Simulation summary

1. Sr4CuAg3Zn2 in Cm, -1% equibiaxial strain in (001): HSE volume 27.3 Å³ per atom